Computed values

| Crystal | System | Method | Total spin population on the Fe atoms [electrons] | Total spin population on the Ga atoms [electrons] | Total spin population on the N atoms [electrons] | Total spin population on the O atoms [electrons] |
|---|---|---|---|---|---|---|
| wurtzite gallium nitride | O-Fe pair (O_N–Fe_Ga), charge state +1, total spin 5/2, point group approx. Cs | r²SCAN on HSE06 geometries | 4.01 | 0.11 | 0.76 | 0.12 |